Calculated properties

Formula  Space group  Method  Remark  Energy of formation [eV per atom]
AgGa₂Pt₂  P3̄m1  r2SCAN  -  -0.43
AlCuHg₂Se₄  I4̄2m  LDA  doubtful: it includes the strain energy of another functional's geometry  -0.40
F₆HfLi₂  P3̄1m  LAK  -  -3.85
In₂SSe  Cm  PBEsol+D3  doubtful: it includes the strain energy of another functional's geometry  -0.56
BY₅  R3̄m  LDA  doubtful: it includes the strain energy of another functional's geometry  0.06
CsNaSe  P4/nmm  PBEsol  -  -1.12
Cu₂Ta  I4/mmm  HSE06  -  0.16
GeSi₄Sn₃  R3  PBEsol  -  0.23
Al₂KRbS₄  Pm  PET-OMAD-S (machine-learned potential)  -  -1.28
A15 AuTi₃  -  r2SCAN  -  -0.40
SrCa3Li2  P4mm  HSE06  -  0.01
In₂Ir₃MgRu₃Sn₃  Imm2  r2SCAN+SOC  -  -0.17
As₄GeSnZn₂  I4̄  optB86b-vdW  doubtful: it includes the strain energy of another functional's geometry  -0.13
Cd2Zn2STe3  Pmm2  r2SCAN  -  -0.60
BiIPb₂  R3̄m  r2SCAN  -  -0.34
Cr3Si-type Nb₃Pt  -  PET-OMAD-S (machine-learned potential)  -  -0.43
AgSc₂Zn  Cmcm  N12  -  -0.24
CaMgW2O8  I-4  PBEsol  -  -2.53
NiPSi  F4̄3m  r2SCAN+rVV10  -  -0.13
IrPrSi  P4/nmm  PBEsol  -  -0.94
LiO₂Ta  P6₃/mmc  RPA@r2SCAN  -  -2.57
AlAsPTl  P3m1  r2SCAN  -  -0.23
Hg₇SSe₇Zn  P3m1  LDA  doubtful: it includes the strain energy of another functional's geometry  -0.25
Si2STeSe2  Cm  r2SCAN+rVV10  -  -0.44
HfSSe  P-3m1  OFR2  doubtful: it includes the strain energy of another functional's geometry  -1.59
Al₃CoNiRu  P3m1  HSE06  doubtful: it includes the strain energy of another functional's geometry  -0.69
AlNiW₂  Pmm2  optB88-vdW  -  0.07
Ga5AlAs2Sb4  P3m1  PET-OMAD-S (machine-learned potential)  -  -0.16
Br₄Cu₂LiRb  I222  PBEsol  -  -1.03
AlCOSc  R3̄m  MS0  doubtful: it includes the strain energy of another functional's geometry  -1.88
Ba₂O₃Zn  Immm  BEEF-vdW  -  -2.23
CN₃Ta₄  Cmm2  PET-OMat-S (machine-learned potential)  -  -1.03